Simulation summary

CaTi2N3 (No. 71) / anisotropic Eliashberg theory in r²SCAN / T_c (anisotropic Eliashberg, r2SCAN) 1.9 K
Ba2In7Ge (No. 115) / anisotropic Eliashberg theory in r²SCAN / T_c (anisotropic Eliashberg, r2SCAN) 0.2 K
SmPdGe (Pnma) / anisotropic Eliashberg theory in r²SCAN / T_c (anisotropic Eliashberg, r2SCAN) 3.0 K
TiV5C6 (No. 12) / anisotropic Eliashberg theory in r²SCAN / T_c (anisotropic Eliashberg, r2SCAN) 16.3 K
Sc3AsSe2 (No. 15) / anisotropic Eliashberg theory in r²SCAN / T_c (anisotropic Eliashberg, r2SCAN) 0.1 K
Nb2O3 (C2/c) / anisotropic Eliashberg theory in r²SCAN / T_c (anisotropic Eliashberg, r2SCAN) 0.0 K
BaAg3Al5 (No. 63) / anisotropic Eliashberg theory in r²SCAN / T_c (anisotropic Eliashberg, r2SCAN) 0.7 K
Ti4AlN2 (No. 63) / anisotropic Eliashberg theory in r²SCAN / T_c (anisotropic Eliashberg, r2SCAN) 0.2 K
Pt3Ga7 (No. 229) / anisotropic Eliashberg theory in r²SCAN / T_c (anisotropic Eliashberg, r2SCAN) 0.0 K
Hf2ZrO (No. 9) / anisotropic Eliashberg theory in r²SCAN / T_c (anisotropic Eliashberg, r2SCAN) 0.0 K
Ti6ON (No. 163) / anisotropic Eliashberg theory in r²SCAN / T_c (anisotropic Eliashberg, r2SCAN) 2.8 K
YPt2In (P63/mmc) / anisotropic Eliashberg theory in r²SCAN / T_c (anisotropic Eliashberg, r2SCAN) 0.4 K
La3SnN (Pm-3m) / anisotropic Eliashberg theory in r²SCAN / T_c (anisotropic Eliashberg, r2SCAN) 1.9 K
Zr2InN (No. 194) / anisotropic Eliashberg theory in r²SCAN / T_c (anisotropic Eliashberg, r2SCAN) 0.5 K
ordered ScSe0.5S0.5 (No. 166) / anisotropic Eliashberg theory in r²SCAN / T_c (anisotropic Eliashberg, r2SCAN) 1.4 K
Cu2ZrIn (No. 225) / anisotropic Eliashberg theory in r²SCAN / T_c (anisotropic Eliashberg, r2SCAN) 0.0 K
Sc8Ni2Rh (No. 12) / anisotropic Eliashberg theory in r²SCAN / T_c (anisotropic Eliashberg, r2SCAN) 0.3 K
Rh4Pd2In2C (P4/mmm) / anisotropic Eliashberg theory in r²SCAN / T_c (anisotropic Eliashberg, r2SCAN) 0.4 K
Sc2Hf3N4 (No. 164) / anisotropic Eliashberg theory in r²SCAN / T_c (anisotropic Eliashberg, r2SCAN) 1.3 K
Sc2Ni2In (No. 127) / anisotropic Eliashberg theory in r²SCAN / T_c (anisotropic Eliashberg, r2SCAN) 0.0 K
Hf4Zr3N8 (No. 12) / anisotropic Eliashberg theory in r²SCAN / T_c (anisotropic Eliashberg, r2SCAN) 3.7 K
ThCu2In (No. 225) / anisotropic Eliashberg theory in r²SCAN / T_c (anisotropic Eliashberg, r2SCAN) 0.9 K
ScHfGe4 (No. 38) / anisotropic Eliashberg theory in r²SCAN / T_c (anisotropic Eliashberg, r2SCAN) 0.0 K
Pr2Pt4Al3 (Cmce) / anisotropic Eliashberg theory in r²SCAN / T_c (anisotropic Eliashberg, r2SCAN) 1.5 K